Simulation summary

* CaRhGa3 [I4mm], (100) surface, 10.5 Å film: r²SCAN computed energy band gap 0.0 eV